First-principles data

crystal & symmetry & system & experiment & functional & remark & result \\
\hline
cubic WNi$_{3}$ & Pm-3n & - & - & r2SCAN & doubtful & intrinsic resistivity at 300 K 41.3 μΩ·cm \\
β-beryllium oxide & - & at 10 GPa & BeO (P63mc) at ambient pressure: band gap 10.59 eV (ground-state structure, not zinc-blende; at Γ) & WC & - & computed E$_{gap}$ 7.31 eV \\
monoclinic GeTiO$_{4}$ & Cc & -1% (100) biaxial strain & - & r2SCAN & - & computed minimum direct band gap 4.822 eV \\
monoclinic Ni$_{2}$VPO$_{7}$ & Cm & - & - & r²SCAN+rVV10 & - & net magnetic moment μ 0.36 μ_B/atom \\